Simulation summary

crystal; symmetry; case; expt.; functional; remark; result
NaMgNbO4; Imma; -; -; DFT (r2SCAN); -; average volume per atom 12.4 Å³/atom
SnS8; No. 82; -; -; DFT (PBE); -; "calculated density 1.93 g cm⁻³; formation energy with respect to competing phases 67 meV per atom; crystal binding energy relative to isolated atoms 3.13 eV atom⁻¹"
Ba(BF4)2; No. 12; -; -; hybrid DFT (HSE06); -; "calculated minimum direct band gap 10.45 eV; calculated density 3.58 g cm⁻³; formation energy with respect to competing phases -160 meV per atom"
Cs2RbInCl6; No. 225; -; -; hybrid DFT (HSE06); -; calculated electronic band gap 5.29 eV
CaMgSi2O4(OH)4; No. 1; -; -; r²SCAN+rVV10; -; formation energy -2.36 eV atom⁻¹
ScTiPb; No. 139; -; -; DFT (PBE); -; net spin moment 0.47 μB/atom
ZrCo3Ni2; No. 191; -; -; DFT (PBE); -; average volume per atom 12.9 Å³/atom
Tl4TiTe4; P21/c; -; -; r²SCAN+rVV10; -; "calculated density 7.22 g cm⁻³; formation energy with respect to competing phases 11 meV per atom; crystal binding energy relative to isolated atoms 3.20 eV atom⁻¹"
KClO4; No. 62; -; -; diffusion Monte Carlo on cohesion (with LDA's fixed nodes, against r²SCAN+rVV10); -; DMC correction to the cohesive energy -0.26 eV atom⁻¹
GdAlWO6; No. 7; -; -; r²SCAN+U; -; average volume per atom 11.6 Å³/atom
Li2AlRhO4; No. 12; -; -; DFT (r2SCAN); -; average volume per atom 8.7 Å³/atom
LiYSe2; No. 156; -; -; DFT (r2SCAN); -; average volume per atom 25.3 Å³/atom
Cs2PbMo2O8; No. 164; -; -; DFT (r2SCAN); -; "calculated density 4.93 g cm⁻³; crystal binding energy relative to isolated atoms 5.02 eV atom⁻¹"
La2AuTl; No. 123; -; -; DFT (r2SCAN); -; "formation energy with respect to competing phases 35 meV per atom; DOS at the Fermi level 0.95 per eV per atom"
Zr7H8; No. 166; -; -; DFT (r2SCAN); -; average volume per atom 12.2 Å³/atom
EuTh2As2; No. 62; -; -; DFT (r2SCAN); -; formation energy -1.13 eV atom⁻¹
La3BiO4Cl4; No. 38; -; -; r²SCAN+rVV10; -; K_0 77 GPa
NbBe5; No. 191; -; -; DFT (r2SCAN); -; net spin moment 0.00 μB/atom
Rb2CrCl4; No. 14; -; "Rb2CrCl4 (K2NiF4 type, I4/mmm): ordered moment 3.8 μB (for Cr, 4.3 K, neutron scattering); Rb2CrCl4 (phase not stated): saturation magnetisation 0.227 T"; r²SCAN+U+rVV10; -; "max. atomic moment 3.44 Bohr magnetons; magnetic polarization J 0.00 T; ferromagnetic stabilization energy relative to the lowest competing magnetic order -1 meV per magnetic atom"
Ag4IrO4; No. 87; -; -; DFT (r2SCAN); -; "max. atomic moment 1.03 Bohr magnetons; magnetic polarization J 0.00 T; ferromagnetic stabilization energy relative to the lowest competing magnetic order -94 meV per magnetic atom"
Ni6GeS2; No. 107; -; -; DFT (r2SCAN); the magnetic order is undecided; net spin moment 0.00 μB/atom
NaFe(SO4)F; No. 15; -; -; the removal of an element (r²SCAN, with a rival that only a learned potential relaxed), in part estimated by learned potentials; -; "E_hull of the fully Na-depleted phase (that phase excluded from the hull) -8 meV per atom; energy above hull after full Na removal -8 meV per atom"
LaAuGe; No. 187; spin polarisation off; -; DFT (r2SCAN); -; "calculated density 9.37 g cm⁻³; crystal binding energy relative to isolated atoms 4.69 eV atom⁻¹; DOS at the Fermi level 0.613 per eV per atom"
Na9GaS6; No. 82; -; -; DFT (r2SCAN); -; net spin moment 0.00 μB/atom